DFT results

crystal  symmetry  case  theory  remark  result
CrTiTe2  P-3m1  -  MACE-MPA-0 (machine-learned potential)  doubtful: it relaxed to a cell whose proportions differ from the given one's by over 8%; without LO-TO splitting  ω_max(Γ) 185 cm-1
GeSi3C3Sn  P3m1  -  rev-vdW-DF2  -  N(E) within ~0.2 eV of EF 0.225 states/eV per atom
Ru2AsTe  Pmm2  -  LDA  -  min. optical phonon freq. at Γ (imag. as negative) 60.82 cm-1
AlAuSb4O12  P2/m  -  PBE  -  average Au-site bond length (6 nearest neighbors) 2.354 Å
GaAl3O6  R3  -  PBEsol  -  cell volume per atom 9 Å^3/atom
Zr2CN  P4/mmm  -1.5% uniaxial strain along [001]  PBE  -  min. optical phonon freq. at Γ (imag. as negative) 215.5 cm-1
Sr2RuSnO6  I4/m  -  LAK  -  theoretical electronic band gap 0.3 eV
CrSbS3  P3m1  -  LDA  -  magnetic moment 0.6 μ_B/atom
GaIn2P3  Cm  Cm order  MACE-MPA-0 (machine-learned potential)  -  G_VRH 32.26 GPa; aggregate Young's modulus Y (VRH) 83.92 GPa; Γ-point frequency of the computational cell's topmost phonon branch 339.5 cm-1; energy difference ΔE with respect to the Imm2 ordered configuration 8.713 meV/atom
Ga4TeSeS2  -  two-dimensional structure, +2% biaxial strain in its plane  r²SCAN+D3(BJ)  doubtful  ionization potential 6.1 eV
Pb8S6SeTe  R-3m  -1.5% uniaxial strain along [0001], other dimensions held  PBE  -  electron effective mass m* 0.15 m_0
Fe4O3F5  Amm2  -1.5% uniaxial strain along [010]  PBE  -  magnetic moment 0.0 μ_B/atom